DFT results

- C₂H₃O₇PU in P2₁/c, monoclinic: r²SCAN+rVV10 shear modulus G 22.5 GPa, tensile modulus 56.0 GPa, Poisson's ratio 0.24, D<sub>calc</sub> 4.20 g/cm^3, hydrostatic bulk modulus 25.6 GPa, universal anisotropy 3.1
- Ba2InGe3 in Cm: r2SCAN meta-GGA shear modulus G 28.6 GPa, tensile modulus 70.4 GPa, Poisson's ratio 0.23, D<sub>calc</sub> 5.63 g/cm^3, hydrostatic bulk modulus 42.9 GPa, universal anisotropy 0.89
- Cs3Cr2Br9 in P63/mmc: r²SCAN+U+rVV10 shear modulus G 8.9 GPa, tensile modulus 22.4 GPa, Poisson's ratio 0.26, D<sub>calc</sub> 4.49 g/cm^3, hydrostatic bulk modulus 15.4 GPa, universal anisotropy 0.26
- trigonal Cu<sub>2</sub>FeF<sub>9</sub> in P-3m1: r²SCAN+U shear modulus G 56.1 GPa, tensile modulus 145 GPa, Poisson's ratio 0.29, D<sub>calc</sub> 3.67 g/cm^3, hydrostatic bulk modulus 116 GPa, universal anisotropy 2.7
- rhombohedral Sr<sub>8</sub>PdN<sub>4</sub> in R-3m: r²SCAN+rVV10 shear modulus G 17.1 GPa, tensile modulus 44.0 GPa, Poisson's ratio 0.29, D<sub>calc</sub> 4.00 g/cm^3, hydrostatic bulk modulus 33.6 GPa, universal anisotropy 1.8
- orthorhombic Sr<sub>5</sub>Pt<sub>4</sub> in Pnma: r2SCAN meta-GGA shear modulus G 20.9 GPa, tensile modulus 53.6 GPa, Poisson's ratio 0.28, D<sub>calc</sub> 8.07 g/cm^3, hydrostatic bulk modulus 40.1 GPa, universal anisotropy 0.26
- tetragonal La<sub>4</sub>PS<sub>3</sub> in I4/mmm: r²SCAN+rVV10 shear modulus G 46.7 GPa, tensile modulus 119 GPa, Poisson's ratio 0.27, D<sub>calc</sub> 5.49 g/cm^3, hydrostatic bulk modulus 85.3 GPa, universal anisotropy 1.7
- V3W4Mo in P4/mmm: r2SCAN meta-GGA shear modulus G 92.2 GPa, tensile modulus 248 GPa, Poisson's ratio 0.35, D<sub>calc</sub> 13.8 g/cm^3, hydrostatic bulk modulus 270 GPa, universal anisotropy 0.46
- cubic Y<sub>2</sub>PdGa<sub>6</sub> in Fm-3m: r2SCAN meta-GGA shear modulus G 41.0 GPa, tensile modulus 107 GPa, Poisson's ratio 0.31, D<sub>calc</sub> 6.96 g/cm^3, hydrostatic bulk modulus 91.9 GPa, universal anisotropy 0.81
- monoclinic Y<sub>2</sub>CuAl<sub>2</sub> in C2/m: r2SCAN meta-GGA shear modulus G 43.4 GPa, tensile modulus 109 GPa, Poisson's ratio 0.26, D<sub>calc</sub> 4.52 g/cm^3, hydrostatic bulk modulus 74.7 GPa, universal anisotropy 0.17
- monoclinic ZrTi<sub>4</sub>N in C2/c: r2SCAN meta-GGA shear modulus G 67.1 GPa, tensile modulus 173 GPa, Poisson's ratio 0.29, D<sub>calc</sub> 5.14 g/cm^3, hydrostatic bulk modulus 135 GPa, universal anisotropy 0.27
- Ba2SmNbO6 in Fm-3m: r2SCAN meta-GGA shear modulus G 74.1 GPa, tensile modulus 190 GPa, Poisson's ratio 0.28, D<sub>calc</sub> 6.49 g/cm^3, hydrostatic bulk modulus 145 GPa, universal anisotropy 0.62; vs observed: density 6.666 g/cm³
- Ag2CdSnSe3S in Cm: r²SCAN+rVV10 shear modulus G 11.9 GPa, tensile modulus 33.3 GPa, Poisson's ratio 0.40, D<sub>calc</sub> 5.58 g/cm^3, hydrostatic bulk modulus 53.3 GPa, universal anisotropy 1.2
- BaMg6Au4 in P-6m2: r2SCAN meta-GGA shear modulus G 22.4 GPa, tensile modulus 59.9 GPa, Poisson's ratio 0.34, D<sub>calc</sub> 7.47 g/cm^3, hydrostatic bulk modulus 62.0 GPa, universal anisotropy 0.15
- cubic La<sub>8</sub>CuMn<sub>7</sub>O<sub>24</sub> in Pm-3m: r²SCAN+U shear modulus G 93.4 GPa, tensile modulus 241 GPa, Poisson's ratio 0.29, D<sub>calc</sub> 6.83 g/cm^3, hydrostatic bulk modulus 189 GPa, universal anisotropy 0.00
- tetragonal Ta<sub>2</sub>ZnGa<sub>2</sub>Al<sub>3</sub> in P-4m2: r2SCAN meta-GGA shear modulus G 105 GPa, tensile modulus 252 GPa, Poisson's ratio 0.20, D<sub>calc</sub> 8.71 g/cm^3, hydrostatic bulk modulus 141 GPa, universal anisotropy 0.32
- HfTaCo2Ir2Zn2 in P-4m2: r2SCAN meta-GGA shear modulus G 72.7 GPa, tensile modulus 195 GPa, Poisson's ratio 0.34, D<sub>calc</sub> 14.3 g/cm^3, hydrostatic bulk modulus 206 GPa, universal anisotropy 1.5
- orthorhombic La<sub>2</sub>Mg<sub>4</sub>RuCu in Amm2: r2SCAN meta-GGA shear modulus G 24.8 GPa, tensile modulus 63.6 GPa, Poisson's ratio 0.28, D<sub>calc</sub> 4.80 g/cm^3, hydrostatic bulk modulus 48.6 GPa, universal anisotropy 0.99
- monoclinic KB<sub>3</sub>H<sub>8</sub> (potassium octahydridotriborate) in P2<sub>1</sub>/m: r2SCAN meta-GGA shear modulus G 6.2 GPa, tensile modulus 15.9 GPa, Poisson's ratio 0.28, D<sub>calc</sub> 1.12 g/cm^3, hydrostatic bulk modulus 11.0 GPa, universal anisotropy 2.0
- trigonal Ca<sub>2</sub>Ag<sub>6</sub>In in P-3m1: r2SCAN meta-GGA shear modulus G 8.1 GPa, tensile modulus 23.2 GPa, Poisson's ratio 0.44, D<sub>calc</sub> 7.17 g/cm^3, hydrostatic bulk modulus 65.7 GPa, universal anisotropy 5.7
- tetragonal Y<sub>2</sub>RhGa in P4/mmm: r2SCAN meta-GGA shear modulus G 34.4 GPa, tensile modulus 91.3 GPa, Poisson's ratio 0.33, D<sub>calc</sub> 6.79 g/cm^3, hydrostatic bulk modulus 86.9 GPa, universal anisotropy 0.19
- monoclinic C<sub>4</sub>H<sub>8</sub>Br<sub>2</sub>CuN<sub>2</sub>O<sub>4</sub> in C2/c: r²SCAN+rVV10 shear modulus G 10.8 GPa, tensile modulus 27.8 GPa, Poisson's ratio 0.29, D<sub>calc</sub> 2.66 g/cm^3, hydrostatic bulk modulus 21.8 GPa, universal anisotropy 0.92
- tetragonal BaHfSe<sub>2</sub>S in P4/mmm: r²SCAN+rVV10 shear modulus G 41.6 GPa, tensile modulus 105 GPa, Poisson's ratio 0.26, D<sub>calc</sub> 6.23 g/cm^3, hydrostatic bulk modulus 73.9 GPa, universal anisotropy 0.39
- Mg3Pt5 in Cmmm: r2SCAN meta-GGA shear modulus G 73.6 GPa, tensile modulus 193 GPa, Poisson's ratio 0.31, D<sub>calc</sub> 14.2 g/cm^3, hydrostatic bulk modulus 168 GPa, universal anisotropy 0.85
- cubic Ca<sub>2</sub>RhAg in Fm-3m: r2SCAN meta-GGA shear modulus G 23.5 GPa, tensile modulus 62.1 GPa, Poisson's ratio 0.32, D<sub>calc</sub> 5.51 g/cm^3, hydrostatic bulk modulus 58.6 GPa, universal anisotropy 0.37
- NaBaAgGeS4 in I-4: r2SCAN meta-GGA shear modulus G 17.8 GPa, tensile modulus 47.0 GPa, Poisson's ratio 0.32, D<sub>calc</sub> 3.99 g/cm^3, hydrostatic bulk modulus 41.8 GPa, universal anisotropy 0.23
- orthorhombic YRhZn in Cmcm: r2SCAN meta-GGA shear modulus G 40.6 GPa, tensile modulus 109 GPa, Poisson's ratio 0.34, D<sub>calc</sub> 7.59 g/cm^3, hydrostatic bulk modulus 109 GPa, universal anisotropy 0.37
- tetragonal Y<sub>2</sub>Co<sub>3</sub>IrP<sub>4</sub> in P-4m2: r2SCAN meta-GGA shear modulus G 95.2 GPa, tensile modulus 241 GPa, Poisson's ratio 0.27, D<sub>calc</sub> 7.86 g/cm^3, hydrostatic bulk modulus 171 GPa, universal anisotropy 0.06
- monoclinic Mg<sub>2</sub>AuZn in P2<sub>1</sub>/m: r2SCAN meta-GGA shear modulus G 32.3 GPa, tensile modulus 83.1 GPa, Poisson's ratio 0.29, D<sub>calc</sub> 7.17 g/cm^3, hydrostatic bulk modulus 60.5 GPa, universal anisotropy 0.88
- tetragonal SiSe<sub>2</sub> (silicon(IV) selenide) in I-42d: r²SCAN+rVV10 shear modulus G 18.3 GPa, tensile modulus 44.9 GPa, Poisson's ratio 0.23, D<sub>calc</sub> 4.03 g/cm^3, hydrostatic bulk modulus 26.1 GPa, universal anisotropy 3.3; vs observed: SiSe2 (phase not stated): density 3.665 g/cm³
- tetragonal CaRh<sub>2</sub>In<sub>2</sub> in P4/mbm: r2SCAN meta-GGA shear modulus G 45.0 GPa, tensile modulus 120 GPa, Poisson's ratio 0.33, D<sub>calc</sub> 8.31 g/cm^3, hydrostatic bulk modulus 115 GPa, universal anisotropy 0.21
- tetragonal Y<sub>5</sub>CTe<sub>4</sub> in I4: r²SCAN+rVV10 shear modulus G 32.5 GPa, tensile modulus 83.3 GPa, Poisson's ratio 0.28, D<sub>calc</sub> 6.03 g/cm^3, hydrostatic bulk modulus 63.2 GPa, universal anisotropy 0.45